First-principles data

* non-crystalline Ga-Zn oxide of metal composition Ga:Zn = 2:1, Ga atom (bonded to 4 O at 1.80 to 1.91 Å), non-defective cell, melt-quench realization 3: HSE06 on r2SCAN geometries (remark: such values missed their lab check; a learned potential made the glass) ⁷¹Ga quadrupole coupling constant (C_Q) -20.8 MHz
* amorphous Ga2O3, Ga atom (neighbours O at 1.82, 1.97, 2.06 and 2.09 Å; H at 1.57 Å; nearest metal Ga at 3.12 Å; 1.57 Å from the defect) at an O vacancy holding one H (charge -1; as H on metal; the missing O was bonded to 3 Ga; nearest metals Ga at 1.4 Å, Ga at 1.7 Å, Ga at 2.1 Å, Ga at 3.1 Å and Ga at 3.5 Å): r2SCAN meta-GGA (remark: such values missed their lab check; a learned potential made the glass; metals trap two of the electrons) ⁷¹Ga quadrupole coupling constant (C_Q) -47.2 MHz, electric field gradient asymmetry parameter 0.21
* non-crystalline Ga-Zn oxide of metal composition Ga:Zn = 5:1, Ga atom (bonded to 4 O at 1.80 to 1.88 Å), non-defective cell, melt-quench realization 5: HSE06 on r2SCAN geometries (remark: such values missed their lab check; a learned potential made the glass) ⁷¹Ga quadrupole coupling constant (C_Q) 27.0 MHz
* amorphous In-Ga oxide (In:Ga = 1:5), Ga atom (bonded to 5 O at 1.87 to 1.99 Å), defect-free, quenched sample 4: HSE06 on r2SCAN geometries (remark: such values missed their lab check; a learned potential made the glass) ⁷¹Ga quadrupole coupling constant (C_Q) 9.9 MHz
* non-crystalline In-Ga oxide of metal composition In:Ga = 1:2, Ga atom (neighbours O at 1.86, 1.87 and 1.89 Å; H at 1.52 Å; nearest metal Ga at 3.03 Å; 1.52 Å from the defect) at an O vacancy holding one H (charge -1; as H on metal; the missing O was bonded to 3 Ga; nearest metals Ga at 2.0 Å, Ga at 2.0 Å, Ga at 2.6 Å, In at 3.2 Å and Ga at 3.3 Å): r2SCAN meta-GGA (remark: such values missed their lab check; a learned potential made the glass; metals trap two of the electrons, and in HSE06 such forms are almost never as stable as charge +1) ⁷¹Ga quadrupole coupling constant (C_Q) -28.0 MHz, electric field gradient asymmetry parameter 0.08